First-principles data

hexagonal MnFe$_6$Ge (P$\bar{6}$m2), uniaxial [11$\bar{2}$0] strain of +3.6%, laterally clamped | DFT-PBEsol (remark: doubtful) | spin polarisation in the vicinity of the Fermi level: 14.43 % | largest on-site spin moment: 2.700 μB | strain energy per atom: 10.12 meV atom⁻¹ | axial stress under uniaxial loading (tensile positive): 7.931 GPa
cubic V$_3$NiN (Pm$\bar{3}$m), keeping the V$_3$PtN lattice | DFT-r2SCAN | spin polarisation in the vicinity of the Fermi level: 39.96 % | largest on-site spin moment: 0.691 μB
Mn5Pt4Au (P4/mmm) | HSE12s (remark: not the ground state; doubtful) | spin polarisation in the vicinity of the Fermi level: 2.45 %
cubic AgTlVF$_6$ (F$\bar{4}$3m), biaxial ε$_∥$ = -1.5%, (111) plane | DFT-r2SCAN | spin polarisation in the vicinity of the Fermi level: 100 % | largest on-site spin moment: 1.021 μB | average in-plane stress (tensile positive): -0.325 GPa